crystal & space group & method & result \\
\hline
Sr$_{4}$Cu & #221 & DFT (r2SCAN) & computed band gap 0.00 eV \\
LiAc(SO$_{4}$)$_{2}$ & #164 & DFT (r2SCAN) & V$_{zz}$(Li) 0.064 ×10²¹ V/m²; η of the EFG at Li 0.00; magnitude of C$_{Q}$(Li) 0.061 MHz; highest zero-field quadrupole resonance frequency of the Li nuclei 0.031 MHz; V$_{zz}$(Ac) -46.5 ×10²¹ V/m²; η of the EFG at Ac 0.00 \\